DFT results

At the RPBE ΔSCF on r²SCAN+rVV10 geometries level, a surface Cu atom (bonded to 8 Cu, and to Sn of the adsorbate; level with the adsorbate-free surface's top heavy atom; one of 2 alike) beside reacted Sn(NMe2)4 (split into C6H18N3Sn (on Cu) and C2H6N (on Cu)) on adsorbate-free Cu (100) facet (adsorbate coverage of 0.99 per nm²) (remark: its lab check passed, but had no case like this; other products may be lower) shows a Cu 2p3/2 binding energy (referenced to the Fermi level, calibrated to one measured line) of 932.78 eV and a Cu 2p3/2 chemical shift referenced to the substrate's own Cu 2p3/2 line of -0.03 eV.